Compound & Case & Theory & Remark & Bader charge of O (ground state) [e] & Range of the initial-state O 1s shifts over the like atoms (highest less lowest) [eV] \\
\hline
low-cristobalite SiO2 (101) facet terminated by single silanols at 4.9/nm² & O atom (in C4FeO4; bonded to C; O-C 1.15 Å; one of 2 alike) of the adsorbed product of the step Fe(CO)5 → Fe(CO)4* + CO, surface coverage 0.61 nm⁻² & r²SCAN on r²SCAN+rVV10 geometries & the product may have lower forms & -1.16 & 0.13 \\